* the reaction SiCl3N(CH3)2* → N(CH3)2* + SiCl3* on Si-terminated TiSi(210) (axes b < c < a): RPBE//rev-vdW-DF2 (remark: only an estimate, as no saddle converged) energy of the transition state relative to the gas-phase reactant 1.50 eV
* bond-breaking step that turns adsorbed SiCl3CH2CHCH2 into adsorbed SiCl2CH2CHCH2 plus chlorine adatom on Co/Si-terminated CoSi(100): optB88-vdW//rev-vdW-DF2 (remark: the same calculation in rev-vdW-DF2 missed its lab check; DFT didn't follow the whole path) energy of the transition state relative to the gas-phase reactant -1.32 eV
* cleavage of one Al–I bond of Al(acac)I2* to yield Al(acac)I* and I* on the Al/Co-terminated (110) surface of CoAl, acac: acetylacetonate: RPBE//rev-vdW-DF2 (remark: the barrier may be far too high, as the path may not begin at the reactant's lowest pose) energy of the transition state relative to the gas-phase reactant 0.27 eV
* the reaction Si2H6* → SiH3SiH2* + H* on Ir(111) precovered with 3.1 acac per nm², 1.61 nm² cell, acac: acetylacetonate: RPBE//rev-vdW-DF2 (remark: the layer has a lower arrangement that the search missed; the barrier may be too high, as the path starts above the reactants' lowest state; the layer rearranges into a higher form than its reference, and a lower one may exist; the search may have missed a lower arrangement of the layer; the saddle is mainly another motion than the bond's breaking) energy of the transition state relative to the gas-phase reactant 1.80 eV
* reaction H2* → 2 H* on Si-terminated tetragonal MoSi2(112) precovered with 14.5 O per nm², in-plane cell area 1.24 nm²: optB88-vdW//rev-vdW-DF2 (remark: the same calculation in rev-vdW-DF2 missed its lab check on clean surfaces' barriers; the layer has a lower arrangement that the search missed; the surface itself rearranges; may include a further rebuilding of the surface) energy of the transition state relative to the gas-phase reactant 0.92 eV
* reaction AlH2(Cp)* → AlH(Cp)* + H* on Al-terminated γ-TiAl(110): rev-vdW-DF2 (remark: this method missed its lab check; the saddle has no imaginary mode on a rigid slab; the path may not begin at the reactant's pose) energy of the transition state relative to the gas-phase reactant -2.03 eV
* the reaction Ru(C2H5)Cp(CO)2* → Ru(cyclo[CCHCHCHCH])(C2H5)(CO)2* + H* on Ru(10-15) precovered with 8.9 NH per nm², 1.69 nm² cell: RPBE//rev-vdW-DF2 energy of the transition state relative to the gas-phase reactant 2.38 eV
* reaction Rh(EtCp)(chd)* → Rh(cyclo[CH2CHCHCHCHCH])(EtCp)* + H* on Rh(111), chd: 1,3-cyclohexadiene: RPBE//rev-vdW-DF2 energy of the transition state relative to the gas-phase reactant 1.16 eV